Calculated properties

Zn3WN4 (space group Pmn21) by G₀W₀@r²SCAN -> calculated difference between the direct and fundamental G0W0 band gaps without excitonic effects 0.24 eV
Al$_{4}$SiC$_{4}$ (space group Pnma, orthorhombic) by G₀W₀@r²SCAN -> calculated difference between the direct and fundamental G0W0 band gaps without excitonic effects 0.03 eV
InAlO$_{3}$ (space group P6$_{3}$/mmc, hexagonal) by G₀W₀@r²SCAN -> calculated difference between the direct and fundamental G0W0 band gaps without excitonic effects 0.43 eV
Hg$_{2}$Mo$_{2}$O$_{7}$ (space group P2/c, monoclinic) by G₀W₀@r²SCAN -> calculated difference between the direct and fundamental G0W0 band gaps without excitonic effects 0.13 eV
rutile germanium dioxide by G₀W₀@r²SCAN -> calculated difference between the direct and fundamental G0W0 band gaps without excitonic effects 0.00 eV
silver tetracyanoborate (space group P$\bar{4}$3m, cubic) by G₀W₀@r²SCAN -> calculated difference between the direct and fundamental G0W0 band gaps without excitonic effects 0.07 eV
magnesium metaborate (space group I$\bar{4}$, tetragonal) by G₀W₀@r²SCAN -> calculated difference between the direct and fundamental G0W0 band gaps without excitonic effects 0.31 eV
Ba3AlS4Cl (space group Pnma) by G₀W₀@r²SCAN -> calculated difference between the direct and fundamental G0W0 band gaps without excitonic effects 0.12 eV
BaSn3S4 (space group P21/m) by G₀W₀@r²SCAN -> calculated difference between the direct and fundamental G0W0 band gaps without excitonic effects 0.00 eV
scheelite-type barium molybdate (space group I4$_{1}$/a, tetragonal) by G₀W₀@r²SCAN -> calculated difference between the direct and fundamental G0W0 band gaps without excitonic effects 0.00 eV
lithium tetracyanoborate (space group P$\bar{4}$3m, cubic) by G₀W₀@r²SCAN -> calculated difference between the direct and fundamental G0W0 band gaps without excitonic effects 0.12 eV
lanthanum hafnate pyrochlore by G₀W₀@r²SCAN -> calculated difference between the direct and fundamental G0W0 band gaps without excitonic effects 0.00 eV
tin sesquioxide (space group R$\bar{3}$, rhombohedral) by G₀W₀@r²SCAN -> calculated difference between the direct and fundamental G0W0 band gaps without excitonic effects 0.00 eV
Zn$_{4}$Si$_{2}$O$_{7}$(OH)$_{2}$·H$_{2}$O (space group Imm2, orthorhombic) by G₀W₀@r²SCAN -> calculated difference between the direct and fundamental G0W0 band gaps without excitonic effects 0.26 eV